NaPrO2 (I41/amd): theory against experiment

### Lattice constant c
| source | value | notes |
|---|---|---|
| GGA-PBEsol | 10.72 Å | calculated |
| expt. | 10.961 Å | α-LiFeO2 type |
| expt. | 10.966 Å | tetragonal α-LiFeO2 structure |

### Lattice constant a
| source | value | notes |
|---|---|---|
| GGA-PBEsol | 4.706 Å | calculated |
| expt. | 4.762 Å | α-LiFeO2 type |
| expt. | 4.763 Å | tetragonal α-LiFeO2 structure |